Computed values

formula  case  theory  Seebeck coefficient at 900 K (doping 1e+18 per cm³) [μV/K]  Seebeck coefficient at 900 K (doping 1e+19 per cm³) [μV/K]  Seebeck coefficient at 900 K (doping 1e+20 per cm³) [μV/K]  Seebeck coefficient at 900 K (doping 1e+21 per cm³) [μV/K]
beta-Hf₂O₉P₂  electron carriers  r2SCAN with spin–orbit coupling  -766  -568  -369  -167